{"compound": "a-In–Ga–Zn–O with cation ratio In:Ga:Zn = 2:1:3", "system": "O atom (neighbours Ga at 1.82 Å (which has 4 O), Zn at 1.95 Å (5 O), Zn at 2.06 Å (4 O), In at 2.14 Å (6 O)), defect-free, quenched sample 5, 1 eV broadening, energy scale calibrated to ZnO's measured peak", "method": "r²SCAN with half a core hole", "remark": "such values missed their lab check; a learned potential made the glass", "O K-edge absorption onset at a cross section of 0.25 Mb [eV]": 532.72, "normalized first moment of the O K-edge XAS spectrum over 528–548 eV [eV]": 539.42, "X-ray absorption peak energy E_p (O K edge, 1st of 2 peaks) [eV]": 538.3, "energy position of oxygen K-edge XANES peak 2 of 2 [eV]": 541.8}
{"compound": "amorphous gallium zinc oxide with an atomic Ga:Zn ratio of 5:1", "system": "O atom (neighbours Ga at 1.89 Å (which has 4 O), Ga at 1.91 Å (4 O), Ga at 1.91 Å (4 O)), defect-free, quenched sample 4, 1 eV broadening, energy scale calibrated to ZnO's measured peak", "method": "LAK with a full core hole on r²SCAN geometries", "remark": "such values missed their lab check; a learned potential made the glass", "O K-edge absorption onset at a cross section of 0.25 Mb [eV]": 533.37, "normalized first moment of the O K-edge XAS spectrum over 528–548 eV [eV]": 538.52, "X-ray absorption peak energy E_p (O K edge, 1st of 3 peaks) [eV]": 534.6, "energy position of oxygen K-edge XANES peak 2 of 3 [eV]": 537.1, "position of the 3rd of 3 oxygen K-edge X-ray absorption peaks [eV]": 545.6}
{"compound": "amorphous In-Zn oxide (In:Zn = 2:1)", "system": "O atom (neighbours In at 2.10 Å (which has 3 O), In at 2.10 Å (5 O), In at 2.24 Å (6 O); 2.3 Å from the defect) at an O vacancy (charge 0; the missing O was bonded to 4 In; nearest metals In at 1.4 Å, In at 2.0 Å, In at 2.4 Å, In at 2.8 Å and Zn at 3.7 Å), 1 eV broadening, energy scale calibrated to ZnO's measured peak", "method": "r²SCAN with a full core hole", "remark": "such values missed their lab check; a learned potential made the glass", "O K-edge absorption onset at a cross section of 0.25 Mb [eV]": 530.79, "normalized first moment of the O K-edge XAS spectrum over 528–548 eV [eV]": 538.27, "X-ray absorption peak energy E_p (O K edge, 1st of 4 peaks) [eV]": 532.1, "energy position of oxygen K-edge XANES peak 2 of 4 [eV]": 533.4, "position of the 3rd of 4 oxygen K-edge X-ray absorption peaks [eV]": 537.4, "energy position of peak 4 of 4 in the O K-edge X-ray absorption near-edge structure [eV]": 545.2}
{"compound": "a-In–Ga–Zn–O with cation ratio In:Ga:Zn = 10:1:1", "system": "O atom (neighbours In at 2.05 Å (which has 5 O), In at 2.10 Å (5 O), In at 2.11 Å (6 O)), defect-free, quenched sample 5, 1 eV broadening, energy scale calibrated to ZnO's measured peak", "method": "r²SCAN with a full core hole", "remark": "such values missed their lab check; a learned potential made the glass", "O K-edge absorption onset at a cross section of 0.25 Mb [eV]": 531.36, "normalized first moment of the O K-edge XAS spectrum over 528–548 eV [eV]": 537.99, "X-ray absorption peak energy E_p (O K edge, 1st of 3 peaks) [eV]": 534.7, "energy position of oxygen K-edge XANES peak 2 of 3 [eV]": 537.6, "position of the 3rd of 3 oxygen K-edge X-ray absorption peaks [eV]": 540.1}
{"compound": "melt-quenched amorphous InGaZnO4 (quench rate 3 K/ps)", "system": "O atom (neighbours Ga at 1.88 Å (which has 4 O), Ga at 2.00 Å (5 O), In at 2.18 Å (5 O), In at 2.28 Å (5 O); 2.24 Å from the defect) at an O vacancy (charge 0; the missing O was bonded to 3 In; nearest metals In at 1.7 Å, In at 2.1 Å, In at 2.4 Å, Ga at 2.9 Å and Ga at 3.5 Å), 1 eV broadening, energy scale calibrated to ZnO's measured peak", "method": "r²SCAN with a full core hole", "remark": "such values missed their lab check; a learned potential made the glass", "O K-edge absorption onset at a cross section of 0.25 Mb [eV]": 531.98, "normalized first moment of the O K-edge XAS spectrum over 528–548 eV [eV]": 538.59, "X-ray absorption peak energy E_p (O K edge, 1st of 4 peaks) [eV]": 534.3, "energy position of oxygen K-edge XANES peak 2 of 4 [eV]": 536.7, "position of the 3rd of 4 oxygen K-edge X-ray absorption peaks [eV]": 538.3, "energy position of peak 4 of 4 in the O K-edge X-ray absorption near-edge structure [eV]": 541.9}
{"compound": "a-In–Ga–Zn–O with cation ratio In:Ga:Zn = 3:2:1", "system": "O atom (neighbours Ga at 1.85 Å (which has 4 O), Ga at 1.97 Å (5 O), In at 2.25 Å (6 O), In at 2.63 Å (6 O)), defect-free, quenched sample 3, 1 eV broadening, energy scale calibrated to ZnO's measured peak", "method": "r²SCAN with a full core hole", "remark": "such values missed their lab check; a learned potential made the glass", "O K-edge absorption onset at a cross section of 0.25 Mb [eV]": 532.43, "normalized first moment of the O K-edge XAS spectrum over 528–548 eV [eV]": 538.31, "X-ray energy at which the O K-edge absorption has its only peak [eV]": 534.4}
{"compound": "amorphous In-Ga-Zn oxide (In:Ga:Zn = 1:2:1)", "system": "O atom (neighbours Ga at 1.82 Å (which has 4 O), In at 2.12 Å (6 O), In at 2.19 Å (5 O)), defect-free, quenched sample 8, 1 eV broadening, energy scale calibrated to ZnO's measured peak", "method": "r²SCAN with half a core hole", "remark": "such values missed their lab check; a learned potential made the glass", "O K-edge absorption onset at a cross section of 0.25 Mb [eV]": 531.97, "normalized first moment of the O K-edge XAS spectrum over 528–548 eV [eV]": 538.77, "X-ray absorption peak energy E_p (O K edge, 1st of 3 peaks) [eV]": 534.5, "energy position of oxygen K-edge XANES peak 2 of 3 [eV]": 536.6, "position of the 3rd of 3 oxygen K-edge X-ray absorption peaks [eV]": 545.2}
{"compound": "In2O3 (amorphous)", "system": "O atom (neighbours In at 2.11 Å (which has 6 O), In at 2.13 Å (6 O), In at 2.20 Å (5 O), In at 2.35 Å (6 O); 2.3 Å from the defect) at an O vacancy (charge +2; the missing O was bonded to 4 In; nearest metals In at 2.1 Å, In at 2.3 Å, In at 2.6 Å, In at 2.7 Å and In at 3.3 Å), 1 eV broadening, energy scale calibrated to ZnO's measured peak", "method": "r²SCAN with a full core hole", "remark": "such values missed their lab check; a learned potential made the glass", "O K-edge absorption onset at a cross section of 0.25 Mb [eV]": 531.51, "normalized first moment of the O K-edge XAS spectrum over 528–548 eV [eV]": 538.42, "X-ray absorption peak energy E_p (O K edge, 1st of 4 peaks) [eV]": 533.6, "energy position of oxygen K-edge XANES peak 2 of 4 [eV]": 538.0, "position of the 3rd of 4 oxygen K-edge X-ray absorption peaks [eV]": 540.1, "energy position of peak 4 of 4 in the O K-edge X-ray absorption near-edge structure [eV]": 543.5}